Calculated properties

Calculations on the (11-20) surface of InAlN2 (space group R3m) (9.9 Å film) with HSE06@PBE yield a calculated smallest direct gap of 1.965 eV. As measured, Al0.5In0.5N (alloy, wurtzite, P63mc) has an optical gap of 2.56 eV (film, sputtered on sapphire, degenerate n-type 10^20-10^21 cm-3, Burstein-Moss shifted). With MACE-MPA-0 (machine-learned potential), we obtain for BaAlBTiO6 (space group R3, No. 146) (remark: doubtful: the cell and its end members may not have kept one structure) a mixing energy relative to BaB2TiO6 and BaAl2TiO6 in the R-3 structure of 82.94 meV atom⁻¹. Calculations on Pb3Si2GeC6 (space group P31m, No. 157) with PET-MAD-S 1.6+D3(BJ) (machine-learned potential) yield a compression modulus of 129 GPa. Calculations on Mn3MgC (space group Pm-3m) with DFT-r2SCAN (remark: doubtful) yield a compression modulus of 87 GPa. Calculations on the neutral As_Al defect (site 2 of 2) in Al2BAs3 (space group P3m1, No. 156) (24-atom simulation cell, with respect to the elemental phases) with MACE-MPA-0+D3(BJ) (machine-learned potential) yield a formation enthalpy of 1.45 eV. With DFT (LDA), we obtain for the (100) surface of TiMo (space group Cmmm) (10.9 Å film) a ⟨dNN⟩ of 2.562 angstrom, a z_max − z_min of the slab's atomic positions of 9.225 angstrom and a separation of the closest pair of atoms of 2.508 angstrom. With DFT-r2SCAN, we obtain for the (110) surface of TiVC2 (space group P4/mmm) (10.5 Å film) a mean density of states in a window of roughly ±0.2 eV centred on EF of 0.445 states/eV per atom. With DFT-r2SCAN, we obtain for SrCaMoWO8 (space group I-4, No. 82) (remark: doubtful: it includes the strain energy of another functional's geometry) an E_form of -2.83 eV per atom. Calculations on the (001) surface of MgC2 (space group I4/mmm) (11.2 Å film) with SCAN (remark: doubtful: it includes the strain energy of another functional's geometry) yield a surface energy γ of 1.13 J/m2. With DFT (LDA), we obtain for a sheet of AlNbTe4 (space group P2/m) (1 layer) a work function Φ of 5.16 eV. Calculations on ordered Ge0.25Si0.75O2 (space group P3, No. 143) with MACE-MPA-0+D3(BJ) (machine-learned potential) yield an atomic volume of 16.2 A^3/atom. With DFT-PBEsol, we obtain for the (100) surface of Ga4AlAs5 (space group I-4) (9.0 Å film) an ionisation energy of 4.88 eV. Calculations on the (100) surface of KAgTe (space group P4/nmm) (7.1 Å film) with DFT-PBEsol yield a calculated energy band gap of 1.10 eV. Calculations on the beta-germanium nitride(0001) surface (4.6 Å thick layer) with PBEsol+D3 yield an ionisation energy of 6.04 eV. Calculations on Hf3VO8 (space group C222, No. 21) with PET-OMat-S (machine-learned potential) yield a highest Γ-point phonon frequency of the simulation cell of 802.8 cm-1. Calculations on the Nb_Ta defect in TaWSSe3 (space group P3m1, No. 156) (1-in-4 replacement) with PBE+D3(BJ) yield a mean density of states in a window of roughly ±0.4 eV centred on EF of 0.382 states/eV per atom.